Computed values

[LAK on r2SCAN geometries] low-density a-InGaZnO4 (ρ = 5.24 g/cm³), In atom (bonded to 5 O; 3.47 Å from the defect) at interstitial H (charge -1; as a hydroxyl; nearest metals Zn at 2.4 Å, Zn at 2.4 Å, Ga at 2.6 Å, In at 2.9 Å and In at 3.5 Å) (remark: such values missed their lab check, which had only other elements; a learned potential made the glass; it may ionize in a larger cell; metals trap two of the electrons, and in HSE06 such forms are almost never as stable as charge +1): quadrupole coupling C_Q of ¹¹⁵In = -399 MHz
[HSE06 on r2SCAN geometries] amorphous 10:1:1 indium-gallium-zinc oxide, In atom (bonded to 6 O; 2.66 Å from the defect) at an O vacancy holding two H (charge +2; as one H on metal and a hydroxyl; the missing O was bonded to 3 In; nearest metals In at 1.8 Å, In at 2.3 Å, In at 2.3 Å, In at 3.2 Å and In at 3.6 Å) (remark: such values missed their lab check, which had only other elements; a learned potential made the glass): quadrupole coupling C_Q of ¹¹⁵In = 163 MHz
[HSE06 on r2SCAN geometries] amorphous InGaO_x (In/Ga = 1/1), In atom (bonded to 6 O at 2.10 to 2.31 Å), pristine structure from quench run 2 (remark: such values missed their lab check, which had only other elements; a learned potential made the glass): quadrupole coupling C_Q of ¹¹⁵In = 221 MHz
[r2SCAN] amorphous InZnO_x (In/Zn = 1/2), In atom (bonded to 5 O; 2.27 Å from the defect) at an O vacancy (charge +2; the missing O was bonded to 1 In and 3 Zn; nearest metals In at 2.3 Å, Zn at 2.4 Å, Zn at 2.5 Å, Zn at 2.7 Å and Zn at 3.3 Å) (remark: such values missed their lab check, which had only other elements; a learned potential made the glass): quadrupole coupling C_Q of ¹¹⁵In = 218 MHz, field-gradient asymmetry η = 0.65
[r2SCAN] amorphous In2O3, In atom (bonded to 5 O; to 6 O without the defect; 2.17 Å from the defect) at an O vacancy (charge 0; the missing O was bonded to 4 In; nearest metals In at 1.8 Å, In at 2.2 Å, In at 2.9 Å, In at 3.0 Å and In at 3.1 Å) (remark: such values missed their lab check, which had only other elements; a learned potential made the glass; it may ionize in a larger cell; includes a lasting rearrangement of the glass; the sign means little, as η is near 1): quadrupole coupling C_Q of ¹¹⁵In = -258 MHz, field-gradient asymmetry η = 0.91
[HSE06 on r2SCAN geometries] amorphous 5:1:3 indium-gallium-zinc oxide, In atom (bonded to 6 O; 3.49 Å from the defect) at interstitial H (charge -1; as H on metal; nearest metals In at 1.9 Å, In at 2.1 Å, Ga at 2.2 Å, Zn at 3.0 Å and Zn at 3.1 Å) (remark: such values missed their lab check, which had only other elements; a learned potential made the glass; usually not the lowest form at this charge): quadrupole coupling C_Q of ¹¹⁵In = -134 MHz
[r2SCAN] amorphous In-Ga-Zn oxide (In:Ga:Zn = 4:1:1), In atom (bonded to 6 O; 3.82 Å from the defect) at interstitial H (charge -1; as H on metal; nearest metals In at 1.8 Å, In at 2.0 Å, In at 2.9 Å, In at 3.0 Å and Ga at 3.0 Å) (remark: such values missed their lab check, which had only other elements; a learned potential made the glass; usually not the lowest form at this charge): quadrupole coupling C_Q of ¹¹⁵In = 270 MHz, field-gradient asymmetry η = 0.59
[r2SCAN] amorphous In-Ga-Zn oxide (In:Ga:Zn = 1:2:1), In atom (bonded to 5 O; 3.50 Å from the defect) at an O vacancy holding two H (charge +2; as one H on metal and a hydroxyl; the missing O was bonded to 1 In, 2 Ga and 1 Zn; nearest metals Zn at 1.8 Å, In at 2.0 Å, Ga at 2.4 Å, Ga at 2.8 Å and Ga at 3.2 Å) (remark: such values missed their lab check, which had only other elements; a learned potential made the glass; includes a lasting rearrangement of the glass): quadrupole coupling C_Q of ¹¹⁵In = 274 MHz, field-gradient asymmetry η = 0.87
[HSE06 on r2SCAN geometries] amorphous 2:1:1 indium-gallium-zinc oxide, In atom (bonded to 5 O; 3.83 Å from the defect) at an O vacancy holding one H (charge +1; as H on metal; the missing O was bonded to 1 In, 1 Ga and 1 Zn; nearest metals Ga at 1.7 Å, Zn at 2.1 Å, In at 2.1 Å, In at 3.6 Å and In at 3.8 Å) (remark: such values missed their lab check, which had only other elements; a learned potential made the glass): quadrupole coupling C_Q of ¹¹⁵In = -246 MHz
[r2SCAN] amorphous 5:1:6 indium-gallium-zinc oxide, In atom (bonded to 5 O; to 6 O without the defect; 2.45 Å from the defect) at an O vacancy (charge +2; the missing O was bonded to 2 In and 1 Zn; nearest metals Zn at 2.1 Å, In at 2.4 Å, In at 2.4 Å, Zn at 3.0 Å and In at 3.3 Å) (remark: such values missed their lab check, which had only other elements; a learned potential made the glass; includes a lasting rearrangement of the glass): quadrupole coupling C_Q of ¹¹⁵In = 131 MHz, field-gradient asymmetry η = 0.40
[HSE06 on r2SCAN geometries] amorphous InGaO_x (In/Ga = 3/1), In atom (with a share of the trapped electrons; neighbours O at 2.14, 2.18, 2.23 and 2.35 Å; nearest metal Ga at 2.70 Å; 3.79 Å from the defect) at an O vacancy holding one H (charge -1; as H on metal; the missing O was bonded to 1 In and 2 Ga; nearest metals Ga at 1.8 Å, In at 2.0 Å, Ga at 2.7 Å, Ga at 3.0 Å and Ga at 3.5 Å) (remark: such values missed their lab check, which had only other elements; a learned potential made the glass; it may ionize in a larger cell; metals trap two of the electrons, and in HSE06 such forms are almost never as stable as charge +1; the sign means little, as η is near 1): quadrupole coupling C_Q of ¹¹⁵In = 336 MHz, field-gradient asymmetry η = 0.91
[LAK on r2SCAN geometries] amorphous 3:1:2 indium-gallium-zinc oxide, In atom (bonded to 6 O; to 5 O without the defect; 2.59 Å from the defect) at interstitial H (charge -1; as a hydroxyl; nearest metals In at 2.6 Å, In at 2.7 Å, In at 3.0 Å, In at 3.0 Å and In at 3.1 Å) (remark: such values missed their lab check, which had only other elements; a learned potential made the glass; the structure isn't a minimum in HSE06; it may ionize in a larger cell; metals trap two of the electrons, and in HSE06 such forms are almost never as stable as charge +1; includes a lasting rearrangement of the glass): quadrupole coupling C_Q of ¹¹⁵In = 165 MHz
[r2SCAN with semicore states] amorphous 3:2:1 indium-gallium-zinc oxide, In atom (bonded to 5 O at 2.08 to 2.32 Å), pristine structure from quench run 1 (remark: such values missed their lab check, which had only other elements; a learned potential made the glass): quadrupole coupling C_Q of ¹¹⁵In = -308 MHz
[HSE06 on r2SCAN geometries] amorphous InZnO_x (In/Zn = 1/3), In atom (bonded to 6 O; 3.58 Å from the defect) at an O vacancy holding one H (charge +1; as H on metal; the missing O was bonded to 1 In and 3 Zn; nearest metals In at 1.9 Å, Zn at 2.0 Å, Zn at 2.0 Å, Zn at 2.3 Å and Zn at 3.4 Å) (remark: such values missed their lab check, which had only other elements; a learned potential made the glass; includes a lasting rearrangement of the glass): quadrupole coupling C_Q of ¹¹⁵In = 212 MHz
[r2SCAN with semicore states] amorphous 4:2:3 indium-gallium-zinc oxide, In atom (bonded to 6 O at 2.13 to 2.35 Å), pristine structure from quench run 5 (remark: such values missed their lab check, which had only other elements; a learned potential made the glass): quadrupole coupling C_Q of ¹¹⁵In = -158 MHz